DFT results

Q: What does diffusion Monte Carlo on cohesion (with LDA's fixed nodes) give for BaMg₂O₃ (space group Cmc2₁)?
A: The DMC cohesive energy is 5.04 eV per atom.

Q: What does diffusion Monte Carlo on cohesion (with LDA's fixed nodes) give for BaSrSiS₄ (space group P2₁/m)?
A: The DMC cohesive energy is 4.71 eV per atom.

Task: estimate the diffusion Monte Carlo on cohesion (with LDA's fixed nodes) result for Sr₂BeO₃ (space group Cmce).
Answer: DMC cohesive energy 5.491 eV per atom

Task: estimate the diffusion Monte Carlo on cohesion (with LDA's fixed nodes) result for CsBO₂ (space group R-3c).
Answer: DMC cohesive energy 5.531 eV per atom

Q: What does diffusion Monte Carlo on cohesion (with LDA's fixed nodes) give for BaSiO3 (space group P212121)?
A: The DMC cohesive energy is 6.25 eV per atom.

Task: estimate the diffusion Monte Carlo on cohesion (with LDA's fixed nodes) result for BaMgF₄ (space group Cmcm).
Answer: DMC cohesive energy 5.18 eV per atom

Q: What does diffusion Monte Carlo on cohesion (with LDA's fixed nodes) give for calcite-type SrCO₃?
A: The DMC cohesive energy is 5.95 eV per atom.

Q: What does diffusion Monte Carlo on cohesion (with LDA's fixed nodes) give for CsAsCl4 (space group Pbcm)?
A: The DMC cohesive energy is 2.83 eV per atom.

Q: What does diffusion Monte Carlo on cohesion (with LDA's fixed nodes) give for beta-SiB₃?
A: The DMC cohesive energy is 5.72 eV per atom.

Task: estimate the diffusion Monte Carlo on cohesion (with LDA's fixed nodes) result for wurtzite-derived Mg₂PN₃.
Answer: DMC cohesive energy 4.62 eV per atom

Task: estimate the diffusion Monte Carlo on cohesion (with LDA's fixed nodes) result for MgCN₂ (space group R-3m).
Answer: DMC cohesive energy 5.43 eV per atom

Task: estimate the diffusion Monte Carlo on cohesion (with LDA's fixed nodes) result for NaSrP (space group P-62m).
Answer: DMC cohesive energy 3.01 eV per atom

Q: What does diffusion Monte Carlo on cohesion (with LDA's fixed nodes) give for YBr2Cl (space group C2/m)?
A: The DMC cohesive energy is 4.51 eV per atom.

Q: What does diffusion Monte Carlo on cohesion (with LDA's fixed nodes) give for Ca₃P₄ (space group Fdd2)?
A: The DMC cohesive energy is 3.71 eV per atom.

Q: What does diffusion Monte Carlo on cohesion (with LDA's fixed nodes) give for K₂CaI₄ (space group Pbam)?
A: The DMC cohesive energy is 3.129 eV per atom.

Task: estimate the diffusion Monte Carlo on cohesion (with LDA's fixed nodes) result for SiSeS (space group C2/m).
Answer: DMC cohesive energy 4.02 eV per atom